Calculated properties

With DFT-PBEsol, we obtain for nickel (space group Fm-3m) (in tension along [111], other stresses relaxed) (remark: past the first instability in PBEsol) a lowest phonon frequency (over a small supercell's wavevectors without the translations, negative if imaginary, at 15% tensile strain) of -1.39 THz, a lowest phonon frequency (over a small supercell's wavevectors without the translations, negative if imaginary, at 17.5% tensile strain) of -2.30 THz and a lowest phonon frequency (over a small supercell's wavevectors without the translations, negative if imaginary, at 20% tensile strain) of -2.88 THz. Calculations on a Zn atom (neighbours O at 1.94, 1.96, 1.96 and 1.96 Å; nearest metal Ga at 3.11 Å; 3.59 Å from the defect) at an O vacancy (charge +2; the missing O was bonded to 2 Ga and 1 Zn; nearest metals Ga at 2.0 Å, Ga at 2.1 Å, Zn at 2.1 Å, Ga at 2.2 Å and Ga at 3.2 Å) in amorphous gallium-zinc oxide (1:1 Ga:Zn) with LAK ΔSCF on r2SCAN geometries (remark: not checked against measurements; a learned potential made the glass; includes a lasting rearrangement of the glass; without the cell's charged background, about 0.2 eV higher per unit of positive charge) yield a core-level Zn 2p binding-energy shift (relative to its element's mean in the defect-free film) of -0.64 eV. With RPBE//r2SCAN+rVV10, we obtain for the β-Si<sub>3</sub>N<sub>4</sub>(0001) surface bearing 6.0 OH and 6.0 NH per nm², with 1.3 HF per nm² adsorbed (1.50 nm² cell) (remark: a rebuilt layer, which a real surface needn't reach; the starting surface has a lower form) a shift of the vacuum level from the unmodified surface (against the potential deep in the slab) of -1.07 eV. With DFT-r2SCAN, we obtain for As on Si's site next to interstitial H in 4H-SiC (space group P63mc) (on the quasi-cubic site of Si, net spin 1 μB at charge +1 and 0 μB at charge 0, in a metastable form at charge +1) (remark: one charge is never the lowest (negative U); such values missed their lab check) an emission width at 0 K (electron capture at charge +1) of 0.50 eV. With ωB97M-V/C-PCM//B3LYP-D4, we obtain for the cleavage of the Si–N bond of the silicon nitride cluster model SiF<sub>3</sub>-N(SiH<sub>3</sub>)<sub>2</sub> by HF in aqueous solution (no further explicit waters, etchant at 1 mol/L, associative path) (remark: this method missed its lab check; ωB97M-V's Si-N barriers are far below those from measured etch rates) a Gibbs energy barrier at 25 °C (largest rise from the reactants or any minimum reached first) of 99.4 kJ/mol and a log10 of the Eyring rate per bond in s⁻¹ (25 °C, 1 mol/L of etchant) of -4.6. Calculations on the reaction MoCp2Cl2* → Mo(cyclo[CCHCHCHCH])CpCl2* + H* on Mo(110) precovered with 1.7 (Cp) per nm² (1.75 nm² cell) with r2SCAN+rVV10//rev-vdW-DF2 (remark: the same calculation in rev-vdW-DF2 missed its lab check on clean surfaces' barriers; the barrier may be too low, as DFT didn't follow the whole path; any barrier to entering the layer is left out) yield an energy of the transition state relative to the gas-phase reactant of -2.61 eV. With B3LYP-D4/C-PCM, we obtain for the intermediate of water-mediated Ga-P bond cleavage in Ga(OH)<sub>2</sub>(H<sub>2</sub>O)-PH<sub>2</sub> (GaP cluster model) in aqueous solution (2 further explicit waters, in pure water, hydrolysis; at this point: with the bond whole and no new group other than water on the metal) a Ga-P distance (bond to the leaving group) of 2.837 Å. Calculations on the elementary reaction ZrCl<sub>4</sub>(ads) + AlI<sub>3</sub>(ads) → AlClI<sub>3</sub>(ads) + ZrCl<sub>3</sub>(ads) on the Al-terminated (110) surface of ZrAl<sub>3</sub> (D0_23) with harmonic transition-state theory on r2SCAN+rVV10//rev-vdW-DF2 (remark: the same calculation in rev-vdW-DF2 missed its lab check on barriers; a lower path, on which other bonds change too, may exist; a much lower path may exist; further bonds break past the saddle) yield a log10 of the forward rate constant in s⁻¹ (200 °C, per site at unit coverages) of -12.5, a log10 of the forward rate constant in s⁻¹ (300 °C, per site at unit coverages) of -8.0, a log10 of the forward rate constant in s⁻¹ (400 °C, per site at unit coverages) of -4.8 and a log10 of the backward rate constant in s⁻¹ (300 °C, per site at unit coverages) of 5.7. Calculations on the decomposition of surface-bound NH<sub>3</sub> to surface-bound NH<sub>2</sub> and H on Ir(111) with 7.8 coadsorbed Cl atoms per nm² (1.03 nm² cell) with rev-vdW-DF2 (remark: not checked against measurements; the layer rearranges into a higher form than its reference, and a lower one may exist; the search may have missed a lower arrangement of the layer) yield a reaction energy (each species adsorbed separately) of 1.44 eV. Calculations on a Ti dopant on a Hf site paired with a Ca dopant on a Hf site (TiHf–CaHf) in baddeleyite-type hafnium oxide (charge -2) with DFT-r2SCAN (remark: such values missed their lab check, which had only other elements) yield an initial-state Hf 4f binding-energy shift from the perfect crystal (one atom 3.1 Å from the defect's centre) of -0.36 eV and an initial-state Hf 4f binding-energy shift from the perfect crystal (one atom 4.2 Å from the defect's centre) of -0.54 eV. With DFT-HSE06, we obtain for N in an interstitial position (N<sub>i</sub>) in luzonite-type Ga<sub>3</sub>AlAs<sub>4</sub> (an ordered alloy) (remark: a lower state may be missing; a charge may not be stable; this method missed its lab check) a transition level above valence band (+1/0) of 0.07 eV and a transition level below conduction band (+1/0) of 1.61 eV. Calculations on ruthenium monosilicide (space group Pm-3m) (in shear on (123) along [11-1], other stresses relaxed) with DFT-r2SCAN yield a stiffness of the softest long-wavelength acoustic wave (at 7% shear strain) of 73.9 GPa and a stiffness of the softest long-wavelength acoustic wave (at 10.5% shear strain) of 63.9 GPa. With r2SCAN+rVV10, we obtain for the reaction O-H* + SiH2(NEt2)2 → O-SiH2(NEt2)* + HNEt2 (first ligand exchange) on hydroxylated anatase TiO2(001), with 4.7 terminal OH per nm² (1.28 nm² cell) (remark: the saddle covers only a later part of the step) a zero-point correction to the activation barrier (from the start of the path) of -0.08 eV and a zero-point correction to the transition-state energy (relative to the separated reactants) of 0.00 eV. Calculations on an O atom (bonded to 4 In; 3.34 Å from the defect) at an O vacancy holding one H (charge -1; as H on metal; the missing O was bonded to 3 In; nearest metals In at 1.7 Å, In at 1.9 Å, In at 2.2 Å, In at 3.3 Å and In at 3.7 Å) in amorphous In-Zn oxide (In:Zn = 2:1) with LAK on r2SCAN geometries (remark: such values missed their lab check; a learned potential made the glass; it may ionize in a larger cell; metals trap two of the electrons, and in HSE06 such forms are almost never as stable as charge +1; the sign means little, as η is near 1) yield a quadrupole coupling C_Q of ¹⁷O of -1.96 MHz. With r2SCAN+rVV10, we obtain for a wurtzite AlN(0001) capacitor with short-circuited W(110) electrodes (8 cation planes thick, bcc W strained to fit the film, abrupt single-domain model, polarized from bottom to top, with one N vacancy in the layer of cation plane 5 from the bottom, one per 42 Å², neutral cell, planes counted from the interface that the polarization points away from) (remark: not checked against measurements) a mean cation Bader charge in cation plane 1 of 2.39 e, a mean cation Bader charge in cation plane 2 of 2.40 e, a mean cation Bader charge in cation plane 3 of 2.40 e, a mean cation Bader charge in cation plane 4 of 2.34 e, a mean cation Bader charge in cation plane 5 of 2.11 e and a mean cation Bader charge in cation plane 6 of 2.39 e. With r2SCAN-D4//ωB97X-D3(BJ), we obtain for the gas-phase dissociative electron attachment e⁻ + MgCp(OSiMe3) → MgCp⁻ + OSiMe3 (remark: not checked against measurements) a thermochemical threshold energy at 0 K of 4.03 eV. With r2SCAN on HSE06 geometries, we obtain for N on B's site in h-BN (space group P63/mmc) (at the measured lattice, charge +1, spin 1/2, about D3h symmetry, nucleus: B with 3 N at 1.44 to 1.45 Å, 4.41 Å from the atom with the most spin, mean of 6 alike) (remark: in a test radical the isotropic part was over 25% off the all-electron value) an isotropic ¹¹B hyperfine coupling a of 0.04 MHz and an axial ¹¹B hyperfine coupling b (A∥ = a + 2b) of 0.26 MHz. Calculations on diamond (Fd-3m structure) in which arsenic substitutes for 1.56% of the carbon atoms (2.8×10²¹ impurities per cubic centimeter) (periodic array of neutral dopants, at the undoped r2SCAN lattice, no spin-orbit coupling) with TASK on r2SCAN geometries (remark: the same calculation in HSE06 missed its lab check) yield a calculated change in the band gap on doping (between the host-like band edges) of -0.207 eV. Calculations on the reaction Ge-O + HCl → Ge-Cl + H-O of one molecule with one Ge-O bond in amorphous phase of GeO<sub>2</sub> (at one 1.74 Å bond picked as typical, with the attacked Ge bonded to 4 O, and the leaving O to 2 Ge at an angle of 127° to the bond) with rev-vdW-DF2 on r2SCAN+rVV10 geometries (remark: barely checked against measurements; a learned potential made the glass; other bonds change too; probably about 0.2 eV too low, to judge by coupled cluster on molecules; the attacked bond doesn't fully break; a higher saddle may lie on the way) yield a transition-state energy (relative to the free gas and the empty glass) of 0.66 eV and an activation barrier (from the molecule's lowest state beside the bond) of 1.05 eV. Calculations on LiTaO3 (space group R3c) (LiNbO3-type structure, in biaxial tension in (11-20), equal strains in the plane, free along its normal) with DFT-r2SCAN (remark: on a k-mesh that may miss the band edges; past the first instability in r2SCAN) yield a calculated band gap (at 8% biaxial strain) of 3.80 eV, a calculated band gap (at 10% biaxial strain) of 3.63 eV, a calculated band gap (at 12% biaxial strain) of 3.53 eV, a calculated band gap (at 14% biaxial strain) of 3.53 eV, a calculated band gap (at 15.2% biaxial strain) of 3.56 eV and a calculated band gap (at 16% biaxial strain) of 3.61 eV. With r2SCAN ΔSCF, we obtain for a Ga atom (neighbours O at 1.79, 1.83, 1.84 and 1.94 Å; nearest metal In at 3.04 Å) in amorphous In-Ga-Zn oxide (In:Ga:Zn = 1:1:4) (defect-free, quenched sample 6) (remark: not checked against measurements; a learned potential made the glass) a core-level Ga 2p binding-energy shift (relative to its element's mean in the defect-free film) of 0.17 eV. Calculations on an O atom (bonded to 3 Ga at 1.81 to 1.95 Å) in Ga<sub>2</sub>O<sub>3</sub> (amorphous) (defect-free, quenched sample 5) with HSE06 on r2SCAN geometries (remark: such values missed their lab check; a learned potential made the glass) yield a quadrupole coupling C_Q of ¹⁷O of 4.15 MHz. With DFT-HSE06, we obtain for a Sc dopant on a Ga site paired with a Cd dopant on a Ga site (ScGa–CdGa) in hexagonal gallium nitride (charge 0, spin 1/2, about Cs symmetry, nucleus: Ga with 4 N at 1.93 to 1.95 Å, 1.95 Å from the atom with the most spin, mean of 2 alike) (remark: the isotropic part lacks core polarization) an isotropic ⁶⁹Ga hyperfine coupling a of -85.5 MHz and an axial ⁶⁹Ga hyperfine coupling b (A∥ = a + 2b) of 1.16 MHz. Calculations on interstitial H near the interface of SiO2 on the polar faces of 4H-SiC (model 3) (3.1 Å into the amorphous SiO2 from interface 1, the Si face, (0001), of 4H-SiC against SiO2, bonded to 1 O at charge +1, bonded to 1 Si at charge -1, Fermi level at the VBM of 4H-SiC, against H2 molecules) with DFT-r2SCAN (remark: one site in one model; not checked against measurements) yield a formation energy (charge -1) of 2.88 eV. Calculations on the first transition state in the aqueous cleavage of the Al-O bond of Al(OH)2(H2O)-OSi(OH)3 (a cluster model of a silicate of Al) by oxalic acid (3 further explicit waters, etchant at 1 mol/L, a path on which the metal first binds the new group; at this point: Al-O forms) with ωB97M-V/SMD//B3LYP-D4 yield a Al-O Wiberg bond order (forming bond) of 0.10. Calculations on Ti in an interstitial position (Ti<sub>i</sub>) in InAlP<sub>2</sub> (space group P-4m2) with r2SCAN with HSE06 band edges (remark: a lower state may be missing; less sure for a partly filled d or f shell; a charge may not be stable; an unsure finite-size correction) yield a transition level above valence band (+4/+3) of 0.21 eV and a transition level below conduction band (+4/+3) of 2.06 eV. With HSE06 on r2SCAN geometries, we obtain for Si (Fd-3m) substitutionally doped with 1.5×10²¹ cm⁻³ Se (3.12 at.%) (periodic array of neutral dopants, at the undoped r2SCAN lattice, no spin-orbit coupling) (remark: not checked against measurements; its carriers are neither clearly free nor bound; the conduction band edge is ill-defined) a shift on doping of the lowest level into which the conduction band edge splits of -0.466 eV, a spectral weight of the lowest level into which the conduction band edge splits of 56 %, a shift on doping of the second-lowest level into which the conduction band edge splits of 0.191 eV and a spectral weight of the second-lowest level into which the conduction band edge splits of 38 %. With RPBE on rescaled rev-vdW-DF2 geometries, we obtain for out-diffusion of H toward the Si/Ti-terminated C54 TiSi<sub>2</sub>(131) surface (axes a < b < c, 1.4 H atoms/nm², from its most stable site up to 2.15 Å deep to that on the surface) (remark: not checked against measurements) an overall barrier (without zero-point energy) of 0.18 eV. Calculations on Zr–O bond cleavage in Zr(OH)<sub>3</sub>-OZr(OH)<sub>3</sub> (a cluster model of ZrO<sub>2</sub>) by HF in aqueous solution (1 further explicit water, etchant at 1 mol/L, a path on which the metal first binds the new group) with ωB97M-V/SMD//B3LYP-D4 (remark: this method missed its lab check; includes the metal's uptake of water; the metal may hold too few waters; forms with a further bridge, which can be much lower, were left out) yield an electronic energy of the reactant complex relative to the separated reactants of -69.6 kJ/mol, an electronic energy of the first transition state relative to the separated reactants (Zr-F forms and H transfer) of -66.0 kJ/mol, an electronic energy of the first intermediate relative to the separated reactants (with the bond whole and a new group other than water on the metal) of -142.5 kJ/mol, an electronic energy of the second transition state relative to the separated reactants (H transfer) of -67.9 kJ/mol, an electronic energy of the second intermediate relative to the separated reactants (with the bond whole and a new group other than water on the metal) of -132.8 kJ/mol and an electronic energy of the product complex relative to the separated reactants of -88.6 kJ/mol. With detailed balance with unit sticking on rev-vdW-DF2, we obtain for CH<sub>3</sub>CHNH on the (111) surface of platinum (remark: this method missed its lab check on binding energies) a log10 of the desorption rate constant in s⁻¹ (200 °C) of 3.2, a log10 of the desorption rate constant in s⁻¹ (300 °C) of 5.8 and a log10 of the desorption rate constant in s⁻¹ (400 °C) of 7.6. With HSE06 ΔSCF, we obtain for a Ga atom (bonded to 3 O at 1.83 to 1.84 Å and 1 N at 1.87 Å; bonded to the added N; 6.8 Å into the amorphous InGa3Zn2O8 from the interface) at N on O's site with added H (charge 0; 4.9 Å into the amorphous InGa3Zn2O8 from the interface) in a stack of amorphous HfO<sub>2</sub>/amorphous InGa<sub>3</sub>Zn<sub>2</sub>O<sub>8</sub> heterostructure (remark: atoms' shifts narrowly missed their lab check; one small model of the interface; includes a wider rearrangement of the stack) a core-level Ga 2p binding-energy shift (relative to the same atom without the defect) of -0.72 eV. Calculations on Pt in an interstitial position (Pt<sub>i</sub>) in MgZn<sub>7</sub>Se<sub>8</sub> (space group F-43m) (an ordered alloy, with the pure elements as reservoirs) with r2SCAN with HSE06 band edges (remark: a lower state may be missing; not checked against measurements) yield a formation energy with Fermi level in mid gap of 2.04 eV and a most stable charge with Fermi level in mid gap of 0.00 e.